* LaRhGe (No. 198): r²SCAN ρ_calc 7.66 g/cm^3, signed distance to the hull of all other phases (positive above) 24 meV atom⁻¹, cohesion energy 5.38 eV/atom, DOS at the Fermi level 0.29 per eV per atom
* SrAsH (No. 160): r²SCAN ρ_calc 4.05 g/cm^3, signed distance to the hull of all other phases (positive above) -14 meV atom⁻¹
* LiAl4 (No. 164): r²SCAN ρ_calc 2.35 g/cm^3, signed distance to the hull of all other phases (positive above) 79 meV atom⁻¹, DOS at the Fermi level 0.40 per eV per atom
* anti-K2NiF4-type Ba4As2O: r2SCAN+rVV10 ρ_calc 5.23 g/cm^3, signed distance to the hull of all other phases (positive above) -26 meV atom⁻¹, cohesion energy 4.36 eV/atom
* Ru3Be (P4/mmm): r²SCAN ρ_calc 10.76 g/cm^3, signed distance to the hull of all other phases (positive above) 109 meV atom⁻¹, cohesion energy 5.74 eV/atom, DOS at the Fermi level 0.78 per eV per atom
* TiGeO3 (No. 148): r²SCAN ρ_calc 3.86 g/cm^3, signed distance to the hull of all other phases (positive above) 94 meV atom⁻¹, cohesion energy 5.86 eV/atom
* ScAlO3 (R3c): GGA-PBEsol ρ_calc 4.09 g/cm^3 [experiment: ScAlO3 (perovskite, Pnma): density = 4.28 g/cm³]
* PbSb2O6-type SrSb2O6 (P-31m): r²SCAN ρ_calc 5.42 g/cm^3, signed distance to the hull of all other phases (positive above) -104 meV atom⁻¹, cohesion energy 4.74 eV/atom